Computed values

r2SCAN + spin-orbit coupling predicts that electrons in C18H24CdN10O6 (P-1) (remark: The electrons are so heavy that they may hop rather than move in bands, which the calculation assumes) has a thermopower at 600 K for a doping level of 1e+18 cm⁻³ of -767 uV/K, a thermopower at 600 K for a doping level of 1e+19 cm⁻³ of -568 uV/K, a thermopower at 600 K for a doping level of 1e+20 cm⁻³ of -369 uV/K and a thermopower at 600 K for a doping level of 1e+21 cm⁻³ of -162 uV/K. HSE06 + spin-orbit coupling predicts that holes in W$_{2}$SeS$_{3}$ (P$\bar{6}$m2, No. 187) has a thermopower at 600 K for a doping level of 1e+18 cm⁻³ of 480 uV/K, a thermopower at 600 K for a doping level of 1e+19 cm⁻³ of 282 uV/K, a thermopower at 600 K for a doping level of 1e+20 cm⁻³ of 110 uV/K and a thermopower at 600 K for a doping level of 1e+21 cm⁻³ of 54 uV/K. HSE06 + spin-orbit coupling predicts that CB electrons in CuBe$_{2}$GaSe$_{4}$ (I$\bar{4}$2m, No. 121) has a thermopower at 600 K for a doping level of 1e+18 cm⁻³ of -566 uV/K, a thermopower at 600 K for a doping level of 1e+19 cm⁻³ of -372 uV/K, a thermopower at 600 K for a doping level of 1e+20 cm⁻³ of -203 uV/K and a thermopower at 600 K for a doping level of 1e+21 cm⁻³ of -91 uV/K. r2SCAN + spin-orbit coupling gives holes in Ba3SrTa2O9 (P-3m1) a thermopower at 600 K for a doping level of 1e+18 cm⁻³ of 828 uV/K, a thermopower at 600 K for a doping level of 1e+19 cm⁻³ of 629 uV/K, a thermopower at 600 K for a doping level of 1e+20 cm⁻³ of 431 uV/K and a thermopower at 600 K for a doping level of 1e+21 cm⁻³ of 233 uV/K.